{"formula": "CO2(ads) → CO(ads) + O(ads) on Ru(0001) with a preadsorbed CO density of 5.9 nm⁻²", "case": "supercell area of 1.02 nm²", "xc": "harmonic transition-state theory on RPBE//rev-vdW-DF2", "remark": "the reactant is unbound in this method, so this means little", "log10(kf/s⁻¹) at 200 °C": 11.8, "log10(kf/s⁻¹) at 300 °C": 12.1, "log10(kf/s⁻¹) at 400 °C": 12.3}
{"formula": "SiH3N(CH3)2* → SiH2N(CH3)2* + H* on Mo(110)", "xc": "harmonic transition-state theory on r2SCAN+rVV10//rev-vdW-DF2", "remark": "the same calculation in rev-vdW-DF2 missed its lab check on barriers; it probably has a faster way to split", "log10(kf/s⁻¹) at 200 °C": 12.9, "log10(kf/s⁻¹) at 300 °C": 12.9, "log10(kf/s⁻¹) at 400 °C": 13.0, "log10 of the reverse rate coefficient in s⁻¹ per surface site at 300 °C, for unit coverages of the reacting species": 9.8, "log₁₀ of the surface reaction probability per collision from the gas phase at 300 °C": 0.0}
{"formula": "cyclo[C(O)CCHCH2CCHCHCH2]* → cyclo[C(O)CCHCHCCHCHCH2]* + H* on Rh(211)", "xc": "harmonic transition-state theory on optB88-vdW//rev-vdW-DF2", "remark": "the same calculation in rev-vdW-DF2 missed its lab check on barriers", "log10(kf/s⁻¹) at 200 °C": 6.6, "log10(kf/s⁻¹) at 300 °C": 7.7, "log10(kf/s⁻¹) at 400 °C": 8.4, "log10 of the reverse rate coefficient in s⁻¹ per surface site at 300 °C, for unit coverages of the reacting species": 4.2}